Simulation summary

When Ta4C3O (Pm-3m) is calculated with DFT (PBEsol) (remark: doubtful: the cell and its end members may not have kept one structure), the TaC–TaO mixing energy (Fm-3m endmembers as reference) is -43.44 meV/atom.
When Ta2CO (P4/mmm) is calculated with HSE06 hybrid DFT (remark: doubtful: it includes the strain energy of another functional's geometry), the TaC–TaO mixing energy (Fm-3m endmembers as reference) is -65.57 meV/atom.